{"compound": "Nb3V2Ge3", "space_group": "P63/mcm", "method": "DFT-r2SCAN", "enthalpy of formation [eV/atom]": -0.50}
{"compound": "ErCoGe", "space_group": "Pnma", "method": "DFT-r2SCAN", "B0 [GPa]": 101}
{"compound": "BaMg8Ag4", "space_group": "I4/mmm", "method": "DFT-r2SCAN", "B0 [GPa]": 48}
{"compound": "Tl3TeF", "space_group": "Pm-3m", "method": "r2SCAN+rVV10", "energy offset between the first and second valence bands [eV]": 1.29}
{"compound": "SrMg8Ir4", "space_group": "I4/mmm", "method": "DFT-r2SCAN", "magnetic moment [μ_B/atom]": 0.00}
{"compound": "CeSI", "space_group": "Pbca", "method": "DFT-HSE06", "calculated smallest valence-to-conduction band separation at the same k-point [eV]": 2.78}
{"compound": "Pb8O5(AsO4)2", "space_group": "C2/m", "method": "DFT-r2SCAN", "per-atom electron population of the occupied Pb(6s) states": 1.7, "DOS-weighted average of E − E_VBM over occupied Pb 6s states [eV]": -5.64, "per-atom electron population of the occupied Pb(6p) states": 1.1, "DOS-weighted average of E − E_VBM over occupied Pb 6p states [eV]": -2.57, "per-atom electron population of the occupied As(4s) states": 0.5, "DOS-weighted average of E − E_VBM over occupied As 4s states [eV]": -8.73}
{"compound": "C7H7ClN2", "space_group": "P-1", "method": "r2SCAN+rVV10", "effective mass of electrons at an angle of 8° to the crystallographic b axis [mₑ]": 1.2, "electron effective mass m* along a direction tilted 13° from the reciprocal axis a* [mₑ]": 3.4, "electron effective mass perpendicular to the ab plane [mₑ]": 50}
{"compound": "Ba4Cu6F19", "space_group": "I23", "method": "DFT-r2SCAN", "enthalpy of formation [eV/atom]": -2.78}
{"compound": "Ca2ScAlO", "space_group": "P4/mmm", "method": "DFT-r2SCAN", "colour parameter L*": 77, "CIE a*": 1, "CIE b*": 6, "CIELAB chroma": 7}
{"compound": "Ti3Ir2CuGaAl2", "space_group": "Amm2", "method": "DFT-r2SCAN", "average QTAIM charge of Ti [e]": 1.44, "average QTAIM charge of Ir [e]": -2.57, "average QTAIM charge of Cu [e]": -2.01, "average QTAIM charge of Ga [e]": -0.15, "average QTAIM charge of Al [e]": 1.48}
{"compound": "BaSnO3", "space_group": "R-3m", "method": "DFT-r2SCAN", "per-atom electron population of the occupied Ba(5p) states": 5.9, "DOS-weighted average of E − E_VBM over occupied Ba 5p states [eV]": -10.90, "per-atom electron population of the occupied Sn(5s) states": 0.6, "DOS-weighted average of E − E_VBM over occupied Sn 5s states [eV]": -6.09, "per-atom electron population of the occupied Sn(5p) states": 0.9, "DOS-weighted average of E − E_VBM over occupied Sn 5p states [eV]": -3.45}